{"compound": "spinel FeCr₂S₄", "system": "neutral interstitial sulfur, supercell size: 28 atoms", "method": "r2SCAN meta-GGA", "maximum change in position of a host atom [Å]": 1.103}
{"compound": "SeS", "space_group": "P2", "method": "DFT-LDA", "harmonic mean of the directional hole effective masses [mₑ]": 0.253}
{"compound": "corundum-type In2O3", "space_group": "R-3c", "system": "Hg substituting for In, 1 in 12", "method": "r2SCAN meta-GGA", "length of lattice vector a [Å]": 5.542, "unit-cell edge length c [Å]": 14.64, "average bond length at the dopant site (6 nearest neighbors) [Å]": 2.319, "per-atom volume change ΔV/V0 [%]": 1.199}
{"compound": "ordered AlP₀.₂₅As₀.₅Sb₀.₂₅", "space_group": "Cm", "system": "(010) face, 6.1 Å slab", "method": "GGA-PBEsol", "surface formation energy [J/m²]": 0.80}